Calculations on ordered Pt₂Sn₀.₅Si₀.₅ in #166 with r2SCAN yield an interband ε2 (3 eV) of 14 and an interband ε2 (5 eV) of 8.3. Calculations on Rh₂WTi₃ in #123 with r2SCAN yield an interband ε2 (0.5 eV) of 59, an interband ε2 (0.75 eV) of 60, an interband ε2 (1 eV) of 45, an interband ε2 (1.25 eV) of 43, an interband ε2 (1.5 eV) of 40 and an interband ε2 (2 eV) of 24. Calculations on NiWP in #189 with r2SCAN yield an interband ε2 (3 eV) of 17 and an interband ε2 (5 eV) of 11. With r2SCAN, we obtain for TaZrC in #12 an interband ε2 (3 eV) of 12 and an interband ε2 (5 eV) of 10. With r2SCAN, we obtain for PdRhCaGe₂ in #119 an interband ε2 (0.5 eV) of 61, an interband ε2 (0.75 eV) of 42, an interband ε2 (1 eV) of 29, an interband ε2 (1.25 eV) of 20, an interband ε2 (1.5 eV) of 17 and an interband ε2 (2 eV) of 12. Calculations on Ga₃Ir₂Y₂ in #12 with r2SCAN yield an interband ε2 (0.5 eV) of 36, an interband ε2 (0.75 eV) of 35, an interband ε2 (1 eV) of 29, an interband ε2 (1.25 eV) of 27, an interband ε2 (1.5 eV) of 20 and an interband ε2 (2 eV) of 14. With r2SCAN, we obtain for FeCr in #67 an interband ε2 (0.5 eV) of 94, an interband ε2 (0.75 eV) of 80, an interband ε2 (1 eV) of 58, an interband ε2 (1.25 eV) of 43, an interband ε2 (1.5 eV) of 37 and an interband ε2 (2 eV) of 32. With r2SCAN, we obtain for Ti2CBi in R-3m an interband ε2 (0.5 eV) of 67, an interband ε2 (0.75 eV) of 41, an interband ε2 (1 eV) of 28, an interband ε2 (1.25 eV) of 21, an interband ε2 (1.5 eV) of 22 and an interband ε2 (2 eV) of 20. With r2SCAN, we obtain for anyuiite (Pb₂Au) an interband ε2 (3 eV) of 15 and an interband ε2 (5 eV) of 4.7. With r2SCAN, we obtain for Ir₃YB in #221 an interband ε2 (0.5 eV) of 24, an interband ε2 (0.75 eV) of 19, an interband ε2 (1 eV) of 12, an interband ε2 (1.25 eV) of 14, an interband ε2 (1.5 eV) of 29 and an interband ε2 (2 eV) of 14. With r2SCAN, we obtain for Ni₂LuLaSi₄ in #38 an interband ε2 (0.5 eV) of 50, an interband ε2 (0.75 eV) of 25, an interband ε2 (1 eV) of 18, an interband ε2 (1.25 eV) of 19, an interband ε2 (1.5 eV) of 17 and an interband ε2 (2 eV) of 17. Calculations on Y4IrSe2S in Imma with r2SCAN yield an interband ε2 (3 eV) of 7.4 and an interband ε2 (5 eV) of 8.9. Calculations on Bi₃Pd in #204 with r2SCAN+rVV10 yield an interband ε2 (0.5 eV) of 85, an interband ε2 (0.75 eV) of 65, an interband ε2 (1 eV) of 48, an interband ε2 (1.25 eV) of 38, an interband ε2 (1.5 eV) of 34 and an interband ε2 (2 eV) of 20. With r2SCAN, we obtain for La2NiN3 in Immm an interband ε2 (3 eV) of 5.2 and an interband ε2 (5 eV) of 6.1. With r2SCAN, we obtain for HfIn in C2/m an interband ε2 (0.5 eV) of 35, an interband ε2 (0.75 eV) of 34, an interband ε2 (1 eV) of 43, an interband ε2 (1.25 eV) of 33, an interband ε2 (1.5 eV) of 25 and an interband ε2 (2 eV) of 24. Calculations on CaPt2Al in Pmmn with r2SCAN yield an interband ε2 (3 eV) of 9.3 and an interband ε2 (5 eV) of 4.3.